DFT results

## B2NP [R3m], +1.6% biaxial strain in the (11-20) plane
B3LYP results
calculated direct band gap: 2.622 eV